| compound | symmetry | case | theory | remark | result |
|---|---|---|---|---|---|
| ZB gallium arsenide | - | S$_\text{As}$–V$_\text{Ga}$ pair, total magnetic moment 1 μB for q = -1 and 0 μB for q = -2 | DD-r2SCAN | such values missed their lab check | classical (Franck-Condon) emission energy for radiative electron capture at charge -1 0.68 eV; Franck-Condon photoionization energy for electron release from charge -2 0.96 eV; vertical photoluminescence energy for hole capture at charge -2 0.39 eV; vertical hole photoionization energy of the defect in charge state -1 0.67 eV |
| initially bare (10-10) surface of GaN after replacing 6.1 N per nm² with 3 F each | - | 0.99 nm² slab cell | r2SCAN+rVV10 | a rebuilt layer, which a real surface needn't reach; from a provisional projection | mean F-Ga ICOHP for added F bonded to 2 Ga -4.42 eV; mean BO(F–Ga) by ICOBI, added F bonded to 2 Ga 0.38 |
| amorphous In-Ga-Zn oxide (In:Ga:Zn = 1:2:1) | - | O atom (bonded to 2 Ga and 1 Zn; 3.94 Å from the defect) at interstitial H (charge -1; as a hydroxyl; nearest metals Ga at 2.5 Å, In at 2.7 Å, In at 3.0 Å, Ga at 3.1 Å and Zn at 3.1 Å) | r2SCAN | such values missed their lab check; a learned potential made the glass; it may ionize in a larger cell; metals trap two of the electrons, and in HSE06 such forms are almost never as stable as charge +1 | ¹⁷O quadrupolar coupling constant C_Q 5.57 MHz; asymmetry parameter of the nuclear quadrupole interaction 0.75 |
| theta-Al2O3 | C2/m | Mg on Al's site next to Mg on Al's site, charge +1, spin 3/2, on the Al site with 4 O at a mean 1.77 Å and the Al site with 6 O at a mean 1.93 Å, about C1 symmetry, nucleus: Al with 6 O at 1.88 to 1.93 Å, 1.88 Å from the atom with the most spin | HSE06 | the isotropic part lacks core polarization | ²⁷Al principal hyperfine constant A$_{ii}$ (smallest in magnitude) -5.90 MHz; ²⁷Al principal hyperfine constant A$_{ii}$ (middle in magnitude) -7.11 MHz; largest-magnitude principal value of the ²⁷Al hyperfine tensor -7.39 MHz |
| amorphous In$_{3}$GaZn$_{2}$O$_{8}$ with an amorphous HfO$_{2}$ overlayer | - | O atom (bonded to 1 H at 0.96 Å, 1 Zn at 2.04 Å, 1 Hf at 2.16 Å and 1 In at 2.28 Å; bonded to the added H; 1.2 Å into the amorphous In3GaZn2O8 from the interface) at an O vacancy with added NH (charge +2; 0.4 Å into the amorphous In3GaZn2O8 from the interface) in a stack | PBEsol ΔSCF on HSE06 geometries | atoms' shifts narrowly missed their lab check; one small model of the interface; includes a wider rearrangement of the stack; the passivant doesn't stay bonded at the defect; a lower structure may be missing | O 1s CLS vs. the same atom with the defect absent 2.08 eV; initial-state part of the defect-induced O 1s BE shift (same atom, with vs. without the defect) 1.27 eV; final-state component of the O 1s CLS vs. the same atom in the defect-free cell 0.81 eV |
| unsupported 8-cation-layer HfO$_{2}$ (210) slab cleaved from the antipolar Pbca phase | - | indexed with a = 10.0 Å, b = 5.2 Å, c = 5.0 Å, coverage of 6 H$_{2}$O per 73 Å² on each surface | r2SCAN+rVV10 | not checked against measurements | mean surface M–(μ_3-OH) distance 2.25 Å; avg. OH Bader charge (at the surface, bound to 3 cations) -0.68 e; ⟨d$_{M}$–H$_{2}$O⟩ for 1-coordinate surface H$_{2}$O 2.20 Å; average q$_{Bader}$ of surface H$_{2}$O bound to 1 cation -0.01 e |
| first transition state in the aqueous oxidation of the Si-P bond of SiH2(OH)-PH2 (a cluster model of phosphorus-doped silicon) by peracetic acid with HF | - | 3 further explicit waters, etchant at 1 mol/L, its parts already together, multistep oxidation; at this point: Si-O forms and H transfer | ωB97M-V/SMD//B3LYP-D4 | - | Si–P(leaving group) Wiberg bond index 0.96; intrinsic atomic orbital (IAO) charge on the Si center 0.98 e; partial charge on the leaving phosphorus from intrinsic atomic orbital analysis -0.17 e; Wiberg bond index of the forming Si–O bond 0.31 |
| Nb | Im-3m | Rh on Nb's site at the 1/2⟨111⟩ edge dislocation, Burgers vector 1/2⟨111⟩, line along ⟨112⟩, glide plane (110), one defect per 8.0 Å of line | r2SCAN on PBEsol geometries | this method missed its lab check in other metals | dislocation binding energy E$_{b}$ (E$_{b}$ > 0 means attraction) 0.18 eV |
| CF2 adsorbed on bare 4H-SiC(11-20) | - | coverage 0.93 per nm², reacted: split into CF (on C and Si) and F (on Si), 1 C-F bond opened | HSE06-D3//r2SCAN+rVV10 | the same calculation in r2SCAN+rVV10 missed its lab check; other products may be lower | reactive adsorption energy from the gas (negative if exothermic) -4.45 eV |
| non-crystalline In–Ga–Zn oxide with [In]:[Ga]:[Zn] = 3:1:1 | - | O atom (bonded to 2 In and 1 Zn; to 3 In and 1 Zn without the defect; 2.85 Å from the defect) at an O vacancy holding one H (charge -1; as H on metal; the missing O was bonded to 3 In and 1 Ga; nearest metals Ga at 1.6 Å, In at 1.8 Å, In at 2.3 Å, In at 2.7 Å and In at 3.4 Å) | HSE06 on r2SCAN geometries | such values missed their lab check; a learned potential made the glass; metals trap two of the electrons, and in HSE06 such forms are almost never as stable as charge +1 | ¹⁷O quadrupolar coupling constant C_Q 4.40 MHz |
| Si3N4 on the polar faces of Al0.25Ga0.75N | - | Al atom (bonded to 1 H at 1.76 Å and 4 N at 1.93 to 1.98 Å; bonded to the added H; 5.8 Å into the Al0.25Ga0.75N from the interface at the metal face (0001) of Al0.25Ga0.75N) at interstitial H (charge -1; 5.1 Å into the Al0.25Ga0.75N from the interface at the metal face (0001) of Al0.25Ga0.75N) in a stack | HSE06 | one small model of the interface | ground-state intrinsic atomic orbital charge q$_{IAO}$ of Al 1.02 e |
| w-aluminum nitride | - | W$_\text{Al}$, q = 0, S = 3/2, approximate Cs symmetry | PBEsol on HSE06 geometries | the ground state is unsure | total spin-up minus spin-down population of the Al atoms 0.45 electrons; total spin-up minus spin-down population of the N atoms 0.76 electrons; total spin-up minus spin-down population of the W atoms 1.80 electrons |